Calculated properties

Formula & Space group & System & Method & Result & measured \\
\hline
Li2PdC2 & P-3m1 & - & DFT (PBEsol) & density ρ 3.724 g/cm³; average nearest-neighbor distance 1.790 Å; unit-cell parameter a 3.774 Å; c-axis length 5.217 Å; average Li-site bond length (3 nearest neighbors) 2.222 Å & - \\
PbCaTi2O6 & P4/mmm & - & r2SCAN+rVV10 & volume 11.7 Å³ per atom & - \\
CoPt & Pm-3m & - & DFT (PBEsol) & density of states within about 0.2 eV of the Fermi energy 1.716 states/eV per atom; ⟨v$_{F}$⟩ 2.351 10⁵ m/s; spin polarisation in the vicinity of the Fermi level -82.43 %; highest spin moment of any atom 1.894 μ_B & CoPt (CuAuI type, P4/mmm): ordered moment 1.6 μB (for Co, atomically ordered) \\
Ti$_{3}$Ta$_{2}$Nb$_{2}$N$_{7}$ & R3m, rhombohedral & at 6 GPa & PET-OMAD-S (machine-learned potential) & volume 9.8 Å³ per atom & - \\